rhombohedral TaNbC2 (R-3m), uniaxially strained by +3% along [11-20]; DFT-PBEsol; mean transverse strain ε_trans -0.703 %
trigonal Sn2GePb (P3m1), uniaxially strained by -3% along [0001]; DFT-PBEsol; mean transverse strain ε_trans 0.914 %
wurtzite CdSe (P63mc), +3% uniaxial strain along [0001]; DFT-PBEsol; mean transverse strain ε_trans -0.931 %
WMoN2 (P-3m1), -1.5% uniaxial strain along [0001]; DFT-PBE; mean transverse strain ε_trans 0.424 %